Calculations on the IrPt$_{4}$Pd$_{3}$ (100) surface (#139) (7.8 Å thick) with DFT-HSE06 yield a workfunction of 5.45 eV.
With DFT-r2SCAN, we obtain for the ordered Mn$_{2}$Ga$_{0.5}$Al$_{0.5}$ (100) surface (#65) (3.9 Å thick) a workfunction of 4.55 eV.
With DFT-r2SCAN, we obtain for the TaZn$_{8}$ (110) surface (#139) (11.6 Å thick) a workfunction of 4.29 eV.
With r2SCAN+rVV10, we obtain for the (0001) surface of Fe3Ni (R-3m) (4.8 Å film) a workfunction of 4.17 eV.
Calculations on the Co$_{2}$Ga$_{2}$Ge (10$\bar{1}$0) surface (#164) (13.7 Å thick) with HISS+SOC (remark: doubtful: the cells may be in different spin or electronic states, so their differences needn't come from the stated change) yield a workfunction of 4.69 eV.
With DFT-HSE06, we obtain for the AuSn$_{2}$ (001) surface (#15) (4.3 Å thick) a workfunction of 4.17 eV.
Calculations on the (110) surface of TiHfNbC3 (I4mm) (6.7 Å film) with DFT-PBEsol yield a workfunction of 3.83 eV.
With SOGGA, we obtain for a (010) film of VNi2Ge (about 8 Å thick (on the ordered crystal's own axes), with Pd for the outermost Ni) a workfunction of 4.66 eV.